Computed values

The (100) surface of Cs2GeCl4Br2 (I4/mmm) (11.1 Å film) was studied in PBEsol, where its conduction band minimum below the vacuum level equals 4.98 eV.
the GaCdAsS(11-20) surface (No. 160) (4.0 Å slab) was studied in MS-B86bl, where its conduction band minimum below the vacuum level equals 3.15 eV.